First-principles data

Task: estimate the r²SCAN result for ThAl [Cmcm, no. 63] (+3.6% uniaxial deformation along [100]) (remark: without LO-TO splitting).
Answer: highest phonon wavenumber at q = 0 (without LO–TO splitting) 340 cm^-1

Q: What does MACE-MPA-0 (machine-learned potential) give for CaPbO3 [I4/mcm, no. 140] (remark: without LO-TO splitting)?
A: The highest phonon wavenumber at q = 0 (without LO–TO splitting) is 682 cm^-1.

Task: estimate the vdW-DF-C09 result for MgGeN2 [R-3m, no. 166] (+2% biaxial strain parallel to (0001)) (remark: without LO-TO splitting).
Answer: highest phonon wavenumber at q = 0 (without LO–TO splitting) 631 cm^-1

Q: What does r²SCAN give for AgGa [Pm-3m, no. 221] (using the IrGa cell parameters) (remark: without LO-TO splitting)?
A: The highest phonon wavenumber at q = 0 (without LO–TO splitting) is 194 cm^-1.